Fd-3m Bi2Ir2O7(111) on P63/mmc Li3P(0001)
functional: r2SCAN+rVV10
remark: this method failed a lab check: work of separation
work of separation: 1.84 J/m²